Simulation summary

Task: estimate the PBEsol (partly with r2SCAN force constants) + T-matrix result for Ti on Al's site in wurtzite AlN in P63mc (neutral, 1 unpaired electron) (remark: not checked against measurements; leaves out scattering by the defect's spin or reorientation; the force constants are rough; sensitive to a small gap between the defect's levels).
Answer: lowest frequency of resonant phonon scattering, identified from phase shifts, sharp or broad 3.5 THz

Task: estimate the PBEsol (partly with r2SCAN force constants) + T-matrix result for the point defect $\mathrm{Ca_{Si}}$ in 3C-SiC (defect charge -1, spin magnetic moment 1 μ$_{B}$) (remark: not checked against measurements; the defect's scattering is probably a little low; a charged defect's resonance can depend on the cell's size; leaves out scattering by the defect's spin or reorientation; from a small supercell, whose images affect the defect strongly; sensitive to a small gap between the defect's levels).
Answer: lowest frequency of resonant phonon scattering, identified from phase shifts, sharp or broad 2.6 THz

Task: estimate the PBEsol (partly with r2SCAN force constants) + T-matrix result for B on Sn's site in rutile SnO2 in P42/mnm (charge -1, B relaxed off the site, like an interstitial beside a vacancy) (remark: not checked against measurements; the defect's scattering is probably a little low; a charged defect's resonance can depend on the cell's size).
Answer: lowest frequency of resonant phonon scattering, identified from phase shifts, sharp or broad 2.7 THz

Q: What does r2SCAN + T-matrix give for the point defect $\mathrm{Ge_{Si}}$ in β-Si$_{3}$N$_{4}$ (charge state -2, Ge relaxed off-center, resembling an interstitial–vacancy pair) (remark: not checked against measurements; the defect's scattering is probably a little low; a charged defect's resonance can depend on the cell's size; this method makes the pure crystal's conductivity far too high)?
A: The lowest frequency of resonant phonon scattering, identified from phase shifts, sharp or broad is 4.1 THz.

Q: What does HSE06 (partly with r2SCAN force constants) + T-matrix give for La on In's site in zinc-blende InP in F-43m (neutral) (remark: not checked against measurements; from a small supercell, whose images affect the defect strongly)?
A: The lowest frequency of resonant phonon scattering, identified from phase shifts, sharp or broad is 1.3 THz.

Q: What does PBEsol (partly with r2SCAN force constants) + T-matrix give for the point defect $\mathrm{H_{O}}$ in wurtzite BeO in P6$_{3}$mc, No. 186 (charge state -1, H relaxed off-center, resembling an interstitial–vacancy pair) (remark: not checked against measurements; the defect's scattering is probably a little low; a charged defect's resonance can depend on the cell's size)?
A: The lowest frequency of resonant phonon scattering, identified from phase shifts, sharp or broad is 8.1 THz.

Task: estimate the PBEsol (partly with r2SCAN force constants) + T-matrix result for Cl on N's site in BN in F-43m (charge +2) (remark: not checked against measurements; the defect's scattering is probably a little low; a charged defect's resonance can depend on the cell's size; from a small supercell, whose images affect the defect strongly).
Answer: lowest frequency of resonant phonon scattering, identified from phase shifts, sharp or broad 12 THz

Task: estimate the PBEsol (partly with r2SCAN force constants) + T-matrix result for the point defect $\mathrm{Cu_{C}}$ in C in Fd$\bar{3}$m, No. 227 (charge state 0, 3 unpaired spins) (remark: not checked against measurements; leaves out scattering by the defect's spin or reorientation; from a small supercell, whose images affect the defect strongly).
Answer: lowest frequency of resonant phonon scattering, identified from phase shifts, sharp or broad 7.1 THz

Task: estimate the HSE06 (partly with r2SCAN force constants) + T-matrix result for the point defect $\mathrm{Ta_{i}}$ in ZB GaAs (+2 charge state with 3 unpaired e⁻) (remark: not checked against measurements; the defect's scattering is probably a little low; a charged defect's resonance can depend on the cell's size; leaves out scattering by the defect's spin or reorientation).
Answer: lowest frequency of resonant phonon scattering, identified from phase shifts, sharp or broad 3.2 THz

Task: estimate the r2SCAN + T-matrix result for Co on Si's site in diamond cubic Si in Fd-3m (charge -1) (remark: not checked against measurements; rough, as its electronic state depends on the k-points; its structure depends on the supercell's size).
Answer: lowest frequency of resonant phonon scattering, identified from phase shifts, sharp or broad 2.5 THz

Task: estimate the HSE06 (partly with r2SCAN force constants) + T-matrix result for a vacant O lattice site in β-Ga$_{2}$O$_{3}$ (+2 charged defect on a 4-coordinated O site) (remark: not checked against measurements; the defect's scattering is probably a little low; a charged defect's resonance can depend on the cell's size; a lower structure may have been missed; this charge state may not be the stable one).
Answer: lowest frequency of resonant phonon scattering, identified from phase shifts, sharp or broad 3.3 THz

Q: What does HSE06 (partly with r2SCAN force constants) + T-matrix give for the point defect $\mathrm{Se_{N}}$ in wurtzite GaN in P6$_{3}$mc, No. 186 (charge state +1) (remark: not checked against measurements; the defect's scattering is probably a little low; a charged defect's resonance can depend on the cell's size)?
A: The lowest frequency of resonant phonon scattering, identified from phase shifts, sharp or broad is 3.4 THz.

Q: What does PBEsol (partly with r2SCAN force constants) + T-matrix give for Si on Zn's site in ZnInGaO4 in R3m (ordered model, charge +2) (remark: not checked against measurements; the defect's scattering is probably a little low; a charged defect's resonance can depend on the cell's size; the real, disordered material conducts heat much less well)?
A: The lowest frequency of resonant phonon scattering, identified from phase shifts, sharp or broad is 2.2 THz.

Task: estimate the HSE06 (partly with r2SCAN force constants) + T-matrix result for the point defect $\mathrm{H_{N}}$ in wurtzite InN in P6$_{3}$mc, No. 186 (charge state +2) (remark: not checked against measurements; the defect's scattering is probably a little low; a charged defect's resonance can depend on the cell's size; rough, as an atom is too loosely held to be harmonic).
Answer: lowest frequency of resonant phonon scattering, identified from phase shifts, sharp or broad 1.5 THz

Q: What does r2SCAN + T-matrix give for the point defect $\mathrm{Ta_{Al}}$ in B3 AlAs (charge state +2) (remark: not checked against measurements; the defect's scattering is probably a little low; a charged defect's resonance can depend on the cell's size)?
A: The lowest frequency of resonant phonon scattering, identified from phase shifts, sharp or broad is 2.1 THz.

Q: What does r2SCAN + T-matrix give for the point defect $\mathrm{F_{P}}$ in zinc-blende AlP in F$\bar{4}$3m, No. 216 (q = +2, with off-site relaxation of the fluorine atom) (remark: not checked against measurements; the defect's scattering is probably a little low; a charged defect's resonance can depend on the cell's size)?
A: The lowest frequency of resonant phonon scattering, identified from phase shifts, sharp or broad is 6.6 THz.